r2SCAN predicts that Fe3Pd2Pt (Cmmm) has an imaginary part of the dielectric constant due to interband transitions at 3 eV of 14 and an imaginary part of the dielectric constant due to interband transitions at 5 eV of 6.4. r2SCAN predicts that PaPt6In (P4/mmm) has a DOS at the Fermi level of 0.052 per eV per atom. r2SCAN+U gives Na3MnCl6 (P2_1/c) a hull distance of 18 meV/atom and a calculated density of 2.45 g/cm^3. r2SCAN+U gives InGa2MoO6 (C2/c) a paramagnetic Curie–Weiss temperature of -20 K.